a free-standing (111) film of 3 cation layers cut from polar orthorhombic (Pca21) HfO2, polar axis c, with 4 × (O replaced by 2 F) on each face per 45 Å² cell / r2SCAN+rVV10 (remark: not checked against measurements; includes the effect of the field from its faces' net charge; it may have no barrier to the lower form; only metastable) / excess stress per face along the cell's 7.11 Å edge (positive if tensile) -0.49 N/m / excess stress per face perpendicular to the cell's 7.11 Å edge (positive if tensile) -0.22 N/m / magnitude of the shear excess stress per face along the cell's 7.11 Å edge 0.14 N/m